Task: estimate the r2SCAN+rVV10 result for a surface Al atom (bonded to 5 O, and to O of the adsorbate; 2.0 Å below the adsorbate-free surface's top heavy atom) beside intact adsorbed EtOH on amorphous Al₂O₃ surface at a coverage of 7.2 OH per nm² (coverage 0.90 per nm²) (remark: one small patch, and a learned potential made the glass; the surface is metastable, as it has a lower form).
Answer: smallest bonded Al–O distance 1.82 Å, d_max(Al–O) 2.08 Å and substrate–adsorbate bond distance d(Al–O) 1.97 Å

Task: estimate the CCSD(T)//ωB97X-D3(BJ) result for the gas-phase dissociation RuF3 → RuF2 + F (remark: not checked against measurements).
Answer: bond dissociation energy D_0 3.11 eV

Task: estimate the r2SCAN on rescaled PBEsol geometries result for cleavage through a sheet of Si on Co sites in the (0001) plane of Co (P63/mmc) (4.78 Si per nm² or 1 per 4 primitive cells of the plane, neutral cell, cut between atomic planes 1.98 Å apart) (remark: not checked against measurements).
Answer: relaxed cleavage energy (sum over both faces) 3.94 J m⁻²

Q: What does r2SCAN-D4/SMD//B3LYP-D4 give for the aqueous reaction Si(OH)(CH3)2(OSiH3) + H3PO4 → Si(OH)(CH3)2(OP(O)(OH)2) + SiH3(OH) (undissociated molecules at 1 mol/L in pure water, no explicit solvent) (remark: checked against only a few measurements)?
A: The G(products) − G(reactants) at 25 °C is 5.1 kJ mol⁻¹.

Q: What does ωB97M-V//r2SCAN+rVV10 give for the reaction O-SiMe3* + SiH2Cl2 → O-SiH2Cl* + SiMe3Cl (inhibitor's displacement; following O-H* + SiMe3(NMe2) → O-SiMe3* + HNMe2; the grafted Si is bonded to one O of the surface) on silanol-terminated SiO₂(101) in the α-cristobalite structure, αOH = 4.9 OH/nm² (single silanols only) (1.63 nm² cell) (remark: not checked against measurements; other bonds change too)?
A: The reaction energy with both reactants and products at infinite separation is 0.03 eV, the E(adsorbed products) − E(separated reactants), before desorption is -0.37 eV and the E_des of the gaseous product is 0.40 eV.

Task: estimate the r2SCAN with semicore states result for an O atom (bonded to 3 Ga at 1.86 to 1.93 Å) in amorphous Ga₂O₃ (a-Ga₂O₃) (defect-free, quenched sample 4) (remark: such values missed their lab check; a learned potential made the glass).
Answer: ¹⁷O NMR quadrupolar coupling parameter C_Q 5.81 MHz

Task: estimate the rev-vdW-DF2 on r2SCAN+rVV10 geometries result for free-standing monolayer 1H-MoS₂ with one Re_Mo substitutional defect and one adsorbed Bi atom (remark: not checked against measurements; assumes that the spin changes freely).
Answer: through-plane migration barrier across the sheet from the landing site 6.21 eV

Task: estimate the transition-state theory on r2SCAN+rVV10 result for the reaction [C5H7O2]* + Mo(cht)(CO)3 → [C5H7O2]Mo(cht)(CO)2* + CO (Mo(cht)(CO)3 = tricarbonyl(cycloheptatriene)molybdenum) at a full inhibitor layer of acetylacetone (enol) (bound by Hacac + NH2* → C5H7O2* + NH3; 3.4 per nm²) on amorphous Si₃N₄ film surface with NH₂ and NH site densities of 4.3 and 4.3 nm⁻², respectively (1.16 nm² cell, gas at 10 Pa) (remark: not checked against measurements; an unconfirmed saddle; its edge-sharing tetrahedra may be unusually reactive; one patch of a glass that a learned potential made; the slab has a lower form; with estimated vibrations).
Answer: log₁₀ of the net reaction rate per surface site (s⁻¹) at 150 °C, side reactions ignored -10.2, log₁₀ of the net reaction rate per surface site (s⁻¹) at 250 °C, side reactions ignored -8.4 and log₁₀ of the net reaction rate per surface site (s⁻¹) at 350 °C, side reactions ignored -7.2

Task: estimate the transition-state theory on HSE06-D3(BJ)//r2SCAN+rVV10 result for the reaction O-H* + Mo(C6H6)2 → O-Mo(C6H6)(C6H6·H)* on hydroxylated monoclinic ZrO₂ (1̄11) surface with a bridging OH density of 4.5 nm⁻² (1.33 nm² cell, gas at 10 Pa) (remark: r2SCAN+rVV10 missed its lab check on sticking probabilities; a lower path may exist; a structure isn't fully relaxed; from a constrained structure, not a true saddle; with estimated vibrations).
Answer: log₁₀ of the net reaction rate per surface site (s⁻¹) at 150 °C, side reactions ignored -23.0, log₁₀ of the net reaction rate per surface site (s⁻¹) at 250 °C, side reactions ignored -18.6, log₁₀ of the net reaction rate per surface site (s⁻¹) at 350 °C, side reactions ignored -15.7 and log₁₀ of the net reaction rate per surface site (s⁻¹) at 450 °C, side reactions ignored -13.5

Task: estimate the r2SCAN+rVV10 result for a gain peak (mostly the antisymmetric Ge-H stretch of GeH3 bonded to Ge) in the infrared difference spectrum (after less before, reacting groups only, field normal to the surface, 20 cm-1 line width) of the step GeH4(g) → GeH3* + H* (at neighbouring atoms of two dimers in one row (bare Ge and bare Ge)) on clean Si(001)-2×1 (2.4 nm² cell) (remark: not checked against measurements; this method's intensities are noisy on Si and Ge, and weak ones by twofold or more; the product may have lower forms).
Answer: increase in infrared intensity per cell (equivalent single line of the same height) 9.3 km/mol

Task: estimate the HSE06 hybrid DFT result for NiCuSb2 (P-3m1) (remark: not checked against measurements).
Answer: combined area of the spin-up and spin-down Fermi surfaces 25.7 Å⁻², ⟨vF⟩ 11.0 ×10⁵ m/s and Fermi-level DOS per atom 0.285 states/(eV atom)

Task: estimate the rev-vdW-DF2//r2SCAN+rVV10 result for the reaction O-H* + SiMe3(NMe2) → O-SiMe3* + HNMe2 (SiMe3(NMe2) = (dimethylamino)trimethylsilane) on (0001) face of 4H-SiC with a single OH on every outermost silicon (0.98 nm² cell) (remark: r2SCAN+rVV10 missed its lab check on barriers; a higher saddle may lie on the way; on the hexagonally stacked one of this polytype's two terraces).
Answer: activation energy Ea referenced to the adsorbed state 1.62 eV and energy of the transition state with respect to the separated reactants 1.07 eV

Task: estimate the DFT (PBEsol) result for In_4 cluster on graphene (unreacted with the surface) (remark: the same calculation in r2SCAN+rVV10 missed its lab check).
Answer: energy of the heaped or upright form less the flat-lying form 0.40 eV

Task: estimate the HSE06 hybrid DFT result for hydrogen atom replacing sulfur in a free-standing GaS monolayer (remark: such values missed their lab check).
Answer: (+/0) thermodynamic transition level above the valence band edge 1.64 eV, donor ionization energy (+/0) 1.60 eV, vacuum-referenced (+1/0) charge transition level -5.13 eV, acceptor ionization energy (0/-) 1.95 eV, (0/-) thermodynamic transition level below the conduction band edge 1.29 eV and vacuum-referenced (0/-1) charge transition level -4.83 eV

Task: estimate the PBEsol on r2SCAN+rVV10 geometries result for an antipolar Pbca Hf₀.₅Zr₀.₅O₂ (010) slab in vacuum (6 cation layers) (indexed on a 10.0 × 5.2 × 5.1 Å cell, Hf and Zr in alternate planes, with 5 H2O taken up on each face per 51 Å² cell) (remark: the same calculation in r2SCAN+rVV10 missed its lab check).
Answer: γ_surf (mean of both faces, relative to the crystal and free H2O at 0 K) -0.31 J m⁻² and adsorption energy per H₂O relative to the bare film (negative if favorable) -1.270 eV

Task: estimate the r2SCAN+rVV10 result for wurtzite Al0.75Sc0.25N with Mg on 8.33% of the cation sites and Hf on 8.33% of the cation sites (stress-free, one quasi-random Al28Sc12Hf4Mg4N48 cell).
Answer: clamped static relative permittivity perpendicular to the c axis 9.47 and c-axis static dielectric constant, strain-clamped 13.66

Q: What does r2SCAN meta-GGA give for an O atom (neighbours Ga at 1.84 Å (which has 4 O), Ga at 1.91 Å (4 O), Ga at 1.96 Å (4 O)) in amorphous InGaZnO4 (cooled at 270 K/ps) (defect-free, quenched sample 3) (remark: not checked against measurements; a learned potential made the glass)?
A: The initial-state O 1s core-level binding energy shift relative to the O average in the defect-free film is 0.91 eV.

Task: estimate the RPBE//rev-vdW-DF2 result for Ta(NH₂)Cl adsorbed on the N-terminated (101̄1) surface of ε-TaN (remark: the same calculation in rev-vdW-DF2 missed its lab check).
Answer: formation energy ΔEf with respect to solid tantalum and gaseous HCl, NH₃ and H₂ -2.50 eV

Q: What does r2SCAN meta-GGA give for (112̄4)/(112̄4) symmetric tilt interface with common [11̄00] axis between two grains of hcp Zr (remark: not checked against measurements)?
A: The perfect-crystal cleavage energy for the planes of the boundary is 3.88 J m⁻².

Q: What does ωB97M-V//ωB97X-D3(BJ) give for gaseous SiCl2(O2CH) (name: dichloro(formato)silicon) (remark: not checked against measurements)?
A: The adiabatic ionization potential is 6.56 eV.

Task: estimate the RPBE on rescaled r2SCAN geometries result for a free-standing 0.8 nm diameter [100] nanowire of WSi2 (I4/mmm) (12 atoms per repeat, as W4Si8).
Answer: Fermi-level DOS per atom 0.698 states/(eV atom)

Q: What does binary-encounter-Bethe (BEB) theory on Hartree-Fock orbitals with an ωB97M-V threshold give for gaseous WFCl (name: chlorofluorotungsten) (remark: not checked against measurements; its ionization threshold is unsure; Hartree-Fock's electronic state may differ from DFT's; a ground state's spin is unsure)?
A: The total electron ionization cross section at 70 eV is 8.45 Å², the total electron ionization cross section at 100 eV is 8.30 Å², the total electron ionization cross section at 200 eV is 6.74 Å², the total electron ionization cross section at 500 eV is 4.06 Å² and the total electron ionization cross section at 1000 eV is 2.49 Å².

Q: What does DD-r2SCAN give for the hydrogen interstitial paired with the hydrogen interstitial in cubic gallium monoarsenide (in its lowest form at each charge)?
A: The relaxation volume in charge state 0 is 6.1 Å³, the (dE_f/dε_∥)_min over orientations, (001) biaxial strain, tension positive, q = 0 is -40 meV/%, the maximum dE_f/dε over defect orientations for biaxial tensile strain in the (001) plane, charge state 0 is -29 meV/%, the lowest slope of formation energy vs. tensile strain among defect orientations, uniaxial stress along [110], charge 0 is -20 meV/% and the dE_f/dε for uniaxial stress ∥ [110] (ε > 0 in tension, q = 0, max. over orientations) is -14 meV/%.

Task: estimate the transition-state theory on optB88-vdW//r2SCAN+rVV10 result for the reaction OH* + EtOH → OEt* + H2O (EtOH = ethanol) on Mo native oxide, modeled as a-MoO₃ with 4.1 OH/nm² (1.46 nm² cell, gas at 10 Pa) (remark: r2SCAN+rVV10 missed its lab check on sticking probabilities; one patch of a glass that a learned potential made).
Answer: Arrhenius activation energy referenced to the adsorbed state at 250 °C 0.88 eV, log10 of the first-order rate constant for reaction of the adsorbed species, in s⁻¹, at 250 °C 4.0 and base-10 logarithm of the reactive sticking coefficient, 250 °C -2.5